First-principles data

At the PBE0@PBE level, CdZnTe<sub>2</sub> (Cm) shows a calculated smallest valence-to-conduction band gap at the same k-point of 2.286 eV. At the rev-vdW-DF2 level, SnGe<sub>3</sub>Te<sub>4</sub> (Pm) shows a volume per atom of 29.1 Å^3/atom. At the PBE+rVV10L level, PbCd2S3 (Cmmm) (remark: doubtful: it includes the strain energy of another functional's geometry) shows a formation energy of -0.32 eV atom⁻¹. At the PBE+D3(BJ) level, AlGa<sub>3</sub>O<sub>6</sub> (Cm) ((010) in-plane biaxial strain of -1%) (remark: doubtful) shows a harmonic average of the effective mass of holes over crystal directions of 3.144 m_0.